First-principles data

With DFT-r2SCAN, we obtain for Zn8Ga2Al (C2/m) (remark: metallic, and in good metals electrons carry most of the heat) a bulk/shear modulus ratio of 2.79, a longitudinal sound velocity v_L of 3.97 km s⁻¹, a transverse speed of sound of 1.95 km s⁻¹, an average sound velocity of 2.19 km s⁻¹, a θ_Debye of 262 K and an amorphous limit of the lattice thermal conductivity of 0.71 W m-1 K-1.